When VTi2HfO8 (P-4m2, no. 115) is calculated with GGA-PBEsol, the net magnetic moment is 0.08 μB per atom.